At the PBEsol level, the Zr_Ba defect (4-fold site) in palmierite-type Ba3Nb2O8 (site fraction 1/6) (remark: doubtful: the moment doesn't fit the electron count, so bands are partly filled on this k-mesh) shows a cell spin magnetic moment of 1 μB and a highest spin moment of any atom of 0.230 μB.

According to r2SCAN+D3(BJ), the As_S defect in CsIrS2 (P6_3/mmc) (site fraction 1/16) (remark: doubtful: the moment doesn't fit the electron count, so bands are partly filled on this k-mesh) has a cell spin magnetic moment of 0.778 μB and a highest spin moment of any atom of 0.133 μB.

According to rev-vdW-DF2, the Si_Ga defect (site 3 of 8) in ordered GaSe0.625S0.375 (P3m1) (4.17% Si doping) (remark: doubtful) has a cell spin magnetic moment of 0.103 μB and a highest spin moment of any atom of 0.003 μB.

According to r2SCAN, the P_S defect in ordered BeS0.5Se0.5 (P-4m2) (site fraction 1/16) has a cell spin magnetic moment of 1 μB and a highest spin moment of any atom of 0.295 μB.

According to r2SCAN, the Sc_Ba defect (6-fold site) in mazorite (Ba3P2O8) (16.7% Sc doping) has a cell spin magnetic moment of 1 μB.

According to PBEsol, the W_Ge defect in Ge2N2O (Cm) (site fraction 1/12) (remark: doubtful: it relaxed to a cell whose proportions differ from the given one's by over 8%) has a cell spin magnetic moment of 1.926 μB and a highest spin moment of any atom of 0.709 μB.

According to r2SCAN, As substituting for Te (site 2 of 2) in Mg2Cd2STe3 (C2) (1 in 12) has a cell spin magnetic moment of 1 μB and a highest spin moment of any atom of 0.421 μB.

According to PBEsol, the V_O⁰ defect (site 1 of 2) in Ca3RuO6 (R-3) (40-atom supercell) has a cell spin magnetic moment of 10 μB and a highest spin moment of any atom of 1.456 μB.

According to DD-RSH-CAM, the Ni_Zn defect in wurtzite ZnS (site fraction 1/18) has a cell spin magnetic moment of 2 μB and a highest spin moment of any atom of 1.772 μB.

At the mTASK level, a neutral Ga vacancy in YGaF6 (Fm-3m) (32-atom cell) shows a cell spin magnetic moment of 3 μB and a highest spin moment of any atom of 0.453 μB.

At the r2SCAN level, the Bi_Te defect in AgHg2InTe4 (I-42m) (site fraction 1/16) (remark: doubtful: the moment doesn't fit the electron count, so bands are partly filled on this k-mesh) shows a cell spin magnetic moment of 0.711 μB and a highest spin moment of any atom of 0.138 μB.

At the r2SCAN+rVV10 level, the Re_Cu defect in CuSiO3 (P2_1/m) (site fraction 1/6) (remark: not the ground state) shows a cell spin magnetic moment of 8 μB and a highest spin moment of any atom of 3.323 μB.

At the PBEsol level, the F_S defect (next to 2 Hf) in Sr2HfS4 (Pbam) (site fraction 1/16) (remark: doubtful) shows a cell spin magnetic moment of 0.142 μB and a highest spin moment of any atom of 0.036 μB.

At the vdW-DF-cx level, the V_In⁰ defect (site 6 of 8) in ordered InP0.625As0.375 (P3m1) (48-atom supercell) (remark: doubtful: the moment doesn't fit the electron count, so bands are partly filled on this k-mesh) shows a cell spin magnetic moment of 0.523 μB and a highest spin moment of any atom of 0.141 μB.

According to r2SCAN, the Te_Al defect in MgAl2O4 (I4_1/amd) (site fraction 1/8) has a cell spin magnetic moment of 0.999 μB and a highest spin moment of any atom of 0.375 μB.

According to LDA, the H_i⁰ defect in In3Ga3AlSb7 (Cm) (42-atom supercell) (remark: doubtful) has a cell spin magnetic moment of 0.314 μB and a highest spin moment of any atom of 0.114 μB.

At the OFR2 level, the Hf_Nb defect in LaNbO4 (I4_1/a) (site fraction 1/8) shows a cell spin magnetic moment of 1 μB and a highest spin moment of any atom of 0.098 μB.

At the HSE06 level, the v_N⁰ defect (next to 4 V and 2 Zr) in HfZr3VN5 (I4mm) (50-atom supercell) (remark: not the ground state) shows a cell spin magnetic moment of 11.6 μB and a highest spin moment of any atom of 2.120 μB.

At the HSE12s level, a neutral As vacancy (site 2 of 4) in Ga7P3As4 (R3m) (42-atom cell) (remark: doubtful) shows a cell spin magnetic moment of 0.500 μB and a highest spin moment of any atom of 0.053 μB.

At the rVV10 level, Ta substituting for Zr in ZrBr2I2 (P-1) (1 in 6) (remark: doubtful: it relaxed to a cell whose proportions differ from the given one's by over 8%) shows a cell spin magnetic moment of 1 μB and a highest spin moment of any atom of 0.575 μB.

According to SOGGA, the Si_B defect (site 2 of 2) in β-CuB4O7 (site fraction 1/16) has a cell spin magnetic moment of 2.999 μB and a highest spin moment of any atom of 0.544 μB.

According to PBEsol, the Cu_Nb defect in GdNbO4 (C2/c) (25% Cu doping) has a cell spin magnetic moment of 26 μB and a highest spin moment of any atom of 6.846 μB.

According to LDA, the P_S defect (site 2 of 2) in ordered AgInS1.5Te0.5 (C2) (site fraction 1/12) (remark: doubtful: the moment doesn't fit the electron count, so bands are partly filled on this k-mesh) has a cell spin magnetic moment of 0.895 μB and a highest spin moment of any atom of 0.295 μB.

According to r2SCAN, the V_Ga⁰ defect (site 2 of 4) in Ga4Al3N5P2 (Cm) (28-atom supercell) (remark: doubtful: the moment doesn't fit the electron count, so bands are partly filled on this k-mesh) has a cell spin magnetic moment of 2.375 μB and a highest spin moment of any atom of 0.574 μB.